tetragonal ordered Ge0.5Si0.5O2 (#82), +1.2% isotropic strain within the (110) plane
functional: rigid-ion Morse (force field)
remark: doubtful
volume: 19 Å³ per atom